Simulation summary

rev-vdW-DF2 gives Si₂ adsorbed on the Mo(110) surface a shortest bond from adsorbate Si to surface Mo of 2.48 Å and a Si-Si bond length within the adsorbate of 2.44 Å.
r²SCAN gives an N vacancy near the interface of Si₃N₄ on polar Al₀.₂₅Ga₀.₇₅N surfaces (a-Si₃N₄/Al₀.₂₅Ga₀.₇₅N(0001̄) N-face, interface 2, 1.8 Å into the a-Si₃N₄, site bonded to 3 Si, EF = E_VBM(Al₀.₂₅Ga₀.₇₅N), N₂ molecule reference) (remark: one site in one model; the carrier is trapped on other atoms nearby; not checked against measurements) a formation energy (charge 0) of 3.71 eV.
rev-vdW-DF2//r2SCAN+rVV10 gives the etch step *TiF + *O + HF(g) + H2O(g) → *TiF-F + *O-H + H2O(g) (HF splitting its H-F bond over TiF and O, with H2O as the proton's relay) on fluorinated anatase TiO2(001), with 4.7 terminal F per nm² (1.28 nm² cell) (remark: not checked against measurements) a reaction energy (from the separated reactants to the separated products) of -0.82 eV, a reaction energy (from the separated reactants to the adsorbed products, before desorption) of -1.50 eV and a desorption energy of the gaseous product of 0.68 eV.
a collision-limit estimate on ωB97M(2)//PBE0-D3(BJ) predicts that the gas-phase reaction Sr(acnac)2 → Sr(acnac) + acnac (acnac: 4-methylamino-3-penten-2-onato) (remark: not checked against measurements) has a log10 of an upper bound on the high-pressure rate constant in s⁻¹ (200 °C) of -27.7, a log10 of an upper bound on the high-pressure rate constant in s⁻¹ (300 °C) of -19.4 and a log10 of an upper bound on the high-pressure rate constant in s⁻¹ (400 °C) of -13.5.
ωB97M-V//ωB97X-D3(BJ) gives the gas-phase fragmentation of PbOCl₂⁺ to O⁺ and neutral PbCl₂ (remark: not checked against measurements) a dissociation energy at 0 K of 4.78 eV.
r²SCAN gives an O atom (bonded to 2 In and 2 Ga; to 3 In and 1 Ga without the defect; 2.69 Å from the defect) at interstitial H (charge +1; as a hydroxyl; nearest metals Ga at 2.3 Å, Ga at 2.5 Å, In at 2.7 Å, In at 3.1 Å and In at 3.3 Å) in a-InGaO (In:Ga = 2:1) (remark: not checked against measurements; a learned potential made the glass; includes a lasting rearrangement of the glass; without the cell's charged background, about 0.2 eV higher per unit of positive charge; with the core hole its sign may differ) an initial-state O 1s binding-energy shift (relative to its element's mean in the defect-free film) of 0.55 eV and an initial-state O 1s binding-energy shift (relative to the same atom without the defect) of 0.64 eV.
transition-state theory on optB88-vdW//r2SCAN+rVV10 predicts that the reaction [C5H6O2]H* + Hf(NEtMe)4 → [C5H6O2]Hf(NEtMe)3* + HNEtMe (Hf(NEtMe)4 = tetrakis(ethylmethylamido)hafnium) at a full inhibitor layer of acetylacetone (enol) (bound by Hacac → C5H7O2* + ½ H2; 2.5 per nm²), less one molecule per cell, on pristine Ru(0001) (10 Pa gas pressure, 1.57 nm² cell) (remark: not checked against measurements; with estimated vibrations) has a Arrhenius activation energy of the reaction from the adsorbed state (250 °C) of 0.05 eV, a log10 of the rate constant of the reaction from the adsorbed state in s⁻¹ (250 °C) of 9.2, a log10 of the reverse rate constant in s⁻¹ (250 °C) of 4.0, a log10 of the rate constant of desorption of the gaseous product in s⁻¹ (250 °C) of 11.4 and a log10 of the reaction probability per collision (250 °C) of 0.0.
HSE06 gives interstitial Si in monoclinic ZrO2 [P21/c] (remark: a further charge may be stable; a lower state may be missing; this method missed its lab check) a highest stable charge of 4 e and a lowest stable charge of 0.00 e.
ωB97M-V//ωB97X-D3(BJ) predicts that gaseous GaMe(NH2)2 (name: diamido(methyl)gallium) has a N 2p share of the orbital emptied by vertical ionization of 99 % and a root-mean-square radius of the orbital emptied by vertical ionization of 1.9 Å.
r²SCAN gives an In atom (bonded to 5 O; 3.76 Å from the defect) at an O vacancy holding one H (charge +1; as H on metal; the missing O was bonded to 1 In and 2 Zn; nearest metals Zn at 1.8 Å, In at 2.0 Å, Zn at 2.8 Å, Zn at 2.9 Å and Zn at 3.0 Å) in amorphous mixed oxide of indium, gallium and zinc in the atomic proportions 1:1:2 (remark: such values missed their lab check, which had only other elements; a learned potential made the glass) a quadrupole coupling C_Q of ¹¹⁵In of 285 MHz and a field-gradient asymmetry η of 0.45.
LAK predicts that CdTi₂C MAX phase (r2SCAN-relaxed structure) has a product ρλ of resistivity and mean free path (constant mean free path, along a) of 10.4 ×10⁻¹⁶ Ω m², a product ρλ of resistivity and mean free path (constant mean free path, along c) of 58.7 ×10⁻¹⁶ Ω m² and a product ρλ of resistivity and mean free path (constant mean free path, from the conductivity's mean over directions) of 14.3 ×10⁻¹⁶ Ω m².
r2SCAN+rVV10//rev-vdW-DF2 gives Si2H6 adsorbed on Ir(111) precovered with 13.6 F per nm² (1.03 nm² cell) (remark: the same calculation in rev-vdW-DF2 missed its lab check on clean surfaces; an adsorbed state may be short-lived; it may split as it lands) an adsorption energy (negative if bound) of -3.04 eV.
rev-vdW-DF2//r2SCAN+rVV10 gives the reaction SiHCl3(g) → SiCl3* + H* (dissociative adsorption) at neighbouring atoms of two dimers in one row (bare Ge and bare Ge) on clean Si(001)-2×1 (2.36 nm² cell) (remark: r2SCAN+rVV10 missed its lab check on barriers; a state with two lone dangling bonds may have a lower, spin-polarized form) an activation barrier (from the adsorbed state) of 0.46 eV, a transition-state energy (relative to the separated reactants) of 0.04 eV, a reverse barrier of 1.32 eV and an overall barrier (largest rise from any state to a later one) of 0.46 eV.
PBE0-D3(BJ)//ωB97X-D3(BJ) gives the gas-phase electron-impact dissociative ionization e + TaCl₂Br → TaClBr⁺ + Cl + 2e (remark: not checked against measurements; a ground state's spin is unsure) a thermochemical threshold energy at 0 K of 12.39 eV.
GGA-PBEsol predicts that Rh (fcc) sigma-9 (221)[11̄0] symmetric tilt boundary containing Cu (1 solute atom per 0.87 nm²) (remark: only its sign in r2SCAN was checked against measurements) has a Rice-Wang change in the work of separation per solute atom (negative if embrittling) (solute at its most stable site on either fracture surface) of -0.57 eV.
r²SCAN predicts that a Ga atom (bonded to 4 O and 1 H; to 4 O without the defect; 1.70 Å from the defect) at interstitial H (charge -1; as H on metal; nearest metals Zn at 1.7 Å, Ga at 1.7 Å, Zn at 2.8 Å, Zn at 2.9 Å and Ga at 3.1 Å) in amorphous mixed oxide of indium, gallium and zinc in the atomic proportions 5:1:3 (remark: such values missed their lab check; a learned potential made the glass; usually not the lowest form at this charge; includes a lasting rearrangement of the glass) has a quadrupole coupling C_Q of ⁷¹Ga of -21.5 MHz and a field-gradient asymmetry η of 0.73.